Calculated properties

MS1 predicts that ordered MgSe0.5S0.5 (space group P-4m2, No. 115) has a mixing enthalpy with respect to F-43m MgSe and F-43m MgS of 8.557 meV per atom.